Computed values

| compound | space group | system | functional | remark | surface energy γ [J m⁻²] | observed |
|---|---|---|---|---|---|---|
| NiCu | C2/m | (100) surface, 12.1 Å film | MEAM (force field) | - | 1.33 | - |
| PdSi (palladium monosilicide) | #59 | (001) facet, 10.0 Å film | WC | doubtful: it includes the strain energy of another functional's geometry | 1.20 | - |
| Al2PAs | P3m1 | (11-20) surface, 5.9 Å film | PBE | - | 0.76 | - |
| FeAl | Pm-3m | (110) surface, 6.1 Å film | PBEsol | doubtful: it includes the strain energy of another functional's geometry | 2.37 | - |
| orthorhombic CaTiO3 | Pnma | (001) surface, 10.7 Å film | PBEsol | - | 1.05 | - |
| Sb₄SeTe₅ (010) surface | #12 | 6.3 Å film | PBE | doubtful: it includes the strain energy of another functional's geometry | 0.50 | - |
| NiCoGeSi (001) surface | #11 | 17.8 Å film | PET-OMat-S (machine-learned potential) | - | 1.41 | - |
| fcc copper (001) surface | - | 7.1 Å film | LDA | - | 1.98 | Cu (fcc, Fm-3m): mean surface energy = 1.7 J/m² |